{"formula": "Hg₂SnSiP₄", "sg": "I-4", "case": "helium interstitial", "xc": "r²SCAN", "interstitial helium binding energy [eV]": -0.82, "excess volume of the cell with one added He atom over the pristine cell [Å3]": 4.8, "difference in total cell magnetic moment (with minus without one interstitial He atom) [μB]": 0.00}
{"formula": "Ti2In2N", "sg": "R-3m", "case": "interstitial He", "xc": "r²SCAN", "interstitial helium binding energy [eV]": -2.40, "excess volume of the cell with one added He atom over the pristine cell [Å3]": 7.9, "difference in total cell magnetic moment (with minus without one interstitial He atom) [μB]": 0.00}
{"formula": "Cd₂Zn₂Te₃Se", "sg": "C2", "case": "helium interstitial", "xc": "r²SCAN+rVV10", "interstitial helium binding energy [eV]": -0.39, "excess volume of the cell with one added He atom over the pristine cell [Å3]": 3.7, "difference in total cell magnetic moment (with minus without one interstitial He atom) [μB]": 0.00}
{"formula": "HfNbO₄", "sg": "I4₁md", "case": "helium interstitial", "xc": "r²SCAN", "interstitial helium binding energy [eV]": -1.51, "excess volume of the cell with one added He atom over the pristine cell [Å3]": 0.8, "difference in total cell magnetic moment (with minus without one interstitial He atom) [μB]": 0.00}
{"formula": "Sc₄ZrN₅", "sg": "Immm", "case": "helium interstitial", "xc": "r²SCAN", "interstitial helium binding energy [eV]": -3.44, "excess volume of the cell with one added He atom over the pristine cell [Å3]": 5.1, "difference in total cell magnetic moment (with minus without one interstitial He atom) [μB]": 0.00}
{"formula": "ferroelectric orthorhombic HfO₂", "case": "helium interstitial", "xc": "r²SCAN", "interstitial helium binding energy [eV]": -1.80, "excess volume of the cell with one added He atom over the pristine cell [Å3]": 4.1, "difference in total cell magnetic moment (with minus without one interstitial He atom) [μB]": 0.00}
{"formula": "Ba₃Nb₁₆O₂₃", "sg": "Cmmm", "case": "helium interstitial", "xc": "r²SCAN", "interstitial helium binding energy [eV]": -1.19, "excess volume of the cell with one added He atom over the pristine cell [Å3]": 3.8, "difference in total cell magnetic moment (with minus without one interstitial He atom) [μB]": 0.00}
{"formula": "Gd₃Cu₃Sb₄", "sg": "I-43d", "case": "helium interstitial", "xc": "r²SCAN", "interstitial helium binding energy [eV]": -2.07, "excess volume of the cell with one added He atom over the pristine cell [Å3]": 14.3, "difference in total cell magnetic moment (with minus without one interstitial He atom) [μB]": 0.00}
{"formula": "V₃B₂", "sg": "P4/mbm", "case": "helium interstitial", "xc": "r²SCAN", "interstitial helium binding energy [eV]": -4.20, "excess volume of the cell with one added He atom over the pristine cell [Å3]": 4.3, "difference in total cell magnetic moment (with minus without one interstitial He atom) [μB]": 0.00}
{"formula": "kotulskite (PdTe)", "sg": "P6₃/mmc", "case": "helium interstitial", "xc": "r²SCAN", "interstitial helium binding energy [eV]": -1.27, "excess volume of the cell with one added He atom over the pristine cell [Å3]": 5.0, "difference in total cell magnetic moment (with minus without one interstitial He atom) [μB]": 0.00}
{"formula": "Ti₂V₃C₄", "sg": "C2/m", "case": "helium interstitial", "xc": "r²SCAN", "interstitial helium binding energy [eV]": -2.86, "excess volume of the cell with one added He atom over the pristine cell [Å3]": 6.3, "difference in total cell magnetic moment (with minus without one interstitial He atom) [μB]": 0.00}
{"formula": "Hf₂Al₃C₄", "sg": "P6₃/mmc", "case": "helium interstitial", "xc": "r²SCAN", "interstitial helium binding energy [eV]": -2.10, "excess volume of the cell with one added He atom over the pristine cell [Å3]": 3.2, "difference in total cell magnetic moment (with minus without one interstitial He atom) [μB]": 0.00}